Simulation summary

Formula & System & Method & Remark & Result \\
\hline
θ-TaN(0001) with 1 ML NH on the bulk-continuation N sites & reaction N-Ta(NMe2)4* + H → N-Ta(NMe2)3(NMeCH2)* + H2 (hydrogen abstraction by a radical; following N-H* + Ta(NMe2)5 → N-Ta(NMe2)4* + HNMe2; the grafted Ta is bonded to one N of the surface), in-plane supercell area 0.89 nm² & r²SCAN+rVV10 & - & net Bader charge of the reacting C atom at the saddle point 0.34 e \\
hydroxylated α-cristobalite SiO$_2$(101) (4.9 OH/nm², single silanols) & etch step (*CH2)SiF(CH3)2 + HF(g) + H2O(g) → *CH3 + H2O(g) + SiF2(CH3)2(g) (HF breaking the last Si-C back bond, with H2O as the proton's relay), A$_{cell}$ = 1.63 nm² & r²SCAN+rVV10 & charges from the smooth valence density & net Bader charge on the C atom involved in the reaction at the transition state -1.33 e; net Bader charge on the Si atom involved in the reaction at the transition state 2.95 e; net Bader charge on the F atom involved in the reaction at the transition state -0.88 e; net Bader charge on the O atom involved in the reaction at the transition state -1.26 e \\